vdW-DF-C09 run on Cd4S3Se [I4/mmm] finished: minimum optical phonon frequency ω_min at the Γ point (imaginary modes negative) = 35.98 cm-1
Stillinger-Weber (force field) run on Hg2Cd4S4TeSe [#1] finished: minimum optical phonon frequency ω_min at the Γ point (imaginary modes negative) = 63.59 cm-1
r2SCAN run on Rb2Ca2SbBi [P4mm], +3% uniaxial strain along [100] finished: minimum optical phonon frequency ω_min at the Γ point (imaginary modes negative) = 39.97 cm-1, relative permittivity εr (electronic contribution, averaged over directions) = 5.783, polarization-averaged long-wavelength refractive index = 2.405
r2SCAN run on GaCu2Zr [#225] finished: minimum optical phonon frequency ω_min at the Γ point (imaginary modes negative) = 137.8 cm-1
vdW-DF3-opt1 run on beta-lead dioxide finished: minimum optical phonon frequency ω_min at the Γ point (imaginary modes negative) = -57.80 cm-1
MACE-MPA-0 (machine-learned potential) run on Nb4Rh4Sn3Sb [P-43m] finished: minimum optical phonon frequency ω_min at the Γ point (imaginary modes negative) = 109.2 cm-1
r2SCAN run on ordered BaS0.25Se0.75 [#47] finished: minimum optical phonon frequency ω_min at the Γ point (imaginary modes negative) = 56.09 cm-1, isotropic average of the lattice thermal conductivity tensor at 300 K = 4.866 W/mK, mean phonon thermal conductivity κph at 300 K, excluding phonon-isotope scattering = 4.916 W/mK
r2SCAN+rVV10 run on PbIn2F4 [#139] finished: minimum optical phonon frequency ω_min at the Γ point (imaginary modes negative) = 53.93 cm-1
BEEF-vdW run on AuSbS2 [Pm] finished: minimum optical phonon frequency ω_min at the Γ point (imaginary modes negative) = 57.83 cm-1
PET-OMat-S (machine-learned potential) run on ordered Sn0.4Si0.4Ge0.2 [#160], -2.4% axial strain in the [0001] direction finished: minimum optical phonon frequency ω_min at the Γ point (imaginary modes negative) = 35.08 cm-1
PBEsol run on Ca2Zr3O8 [C2/m] finished: minimum optical phonon frequency ω_min at the Γ point (imaginary modes negative) = 107.1 cm-1, relative permittivity εr (electronic contribution, averaged over directions) = 4.044, polarization-averaged long-wavelength refractive index = 2.011
rVV10 run on Sn2TeSe6 [C2/m] finished: minimum optical phonon frequency ω_min at the Γ point (imaginary modes negative) = 43.29 cm-1